Calculated properties

| Compound | Symmetry | System | Functional | Remark | Effective density of states at 300 K [×10¹⁹ per cm³] | Modelled Seebeck coefficient at 1e18 per cm3 at 300 K [μV/K] | Modelled highest power factor at 300 K [μW/(cm K²)] | Electronic permittivity | Static permittivity | Highest phonon energy [meV] |
|---|---|---|---|---|---|---|---|---|---|---|
| 3R-molybdenum diselenide | - | n-type carriers | PBEsol on HSE06 bands + SOC | The mobility isn't shown to be converged with the carriers' mesh of wavevectors; The power factor isn't converged with the carriers' mesh of wavevectors | 4.2 | -460 | 39 | 12.0 | 12.4 | 43 |
| wurtzite beryllia | - | hole carriers | PBEsol on HSE06 bands + SOC | Along at least one direction, the mobility isn't converged; The power factor isn't converged with the carriers' mesh of wavevectors | 7.7 | 560 | 43 | 2.90 | 6.9 | 137 |
| ZrSe3 | P21/m | electrons | PBEsol on HSE06 bands | Along at least one direction, the mobility isn't converged | 2.7 | -460 | 7.5 | 9.40 | 13.1 | 39 |